First-principles data

Sr2Ag3In in Cm was studied in PET-OMat-S (machine-learned potential) (remark: without LO-TO splitting), where its top optical phonon equals 133 cm⁻¹. Within r2SCAN+D3(BJ), KNaMgZnP2 in Pmm2 is found to have a mean electronic relative permittivity of 6.621 and a long-wavelength refractive index (mean over directions) of 2.573. Within PET-OMat-S (machine-learned potential), MgSbSe2Br in C2/m is found to have a lowest optical phonon at the zone centre (negative if imaginary) of 41.68 cm⁻¹, a mean lattice thermal conductivity at 300 K of 1.165 W/(m K) and a mean lattice thermal conductivity at 300 K with a single isotope of each element of 1.173 W/(m K). Y2S3 in C2/m (fixed Sc2S3 cell) was studied in HSE06 hybrid DFT, where its theoretical band gap equals 1.8 eV. When unstrained Y2S3 (monoclinic, P21/m) is measured, the band gap is 2.58 eV. Within r2SCAN meta-GGA, YRhAu2 in P4/mmm is found to have a volume of 18 Å³ per atom. CuAlS2 in P63/mmc (uniaxially strained by +1.2% along [11-20]) was studied in r2SCAN+D3(BJ)-ATM, where its energy relative to the unstrained cell equals 0.904 meV/atom and its uniaxial stress, positive in tension equals 1.302 GPa. LiCaCoH6 in F-43m was studied in r2SCAN meta-GGA, where its volume equals 9 Å³ per atom. At2I in C2 was studied in DFT-LDA, where its bulk modulus equals 15 GPa.